DFT results

crystal	space group	system	functional	displacement of Al from the lattice site in charge state +1 [angstrom]
HfSiO$_{4}$ (hafnium silicate)	I4$_{1}$/amd	$\mathrm{Al_{Si}}$	DD-RSH-CAM	0.25